Crystal, Space group, System, Method, Remark, Result
Mg3ScAlSiO8, Cm, -, SCAN+rVV10, doubtful: it includes the strain energy of another functional's geometry, formation energy -3.18 eV per atom
Ru₂PtGa₃, "P4/mmm, No. 123", "substitutional cobalt impurity at the ruthenium site, 1 in 8", BEEF-vdW, -, density of states within about 0.4 eV of the Fermi level 0.415 states/eV per atom
Ta₃Nb₂W₅, "P2/m, No. 10", "neutral niobium on the tungsten site (next to 2 Nb, 2 Ta and 4 W), 40-atom cell", HISS, -, density of states within about 0.4 eV of the Fermi level 0.683 states/eV per atom
Ge₄SiC, "I4̄m2, No. 119", -, OFR2, -, density of states within about 0.4 eV of the Fermi level 0.090 states/eV per atom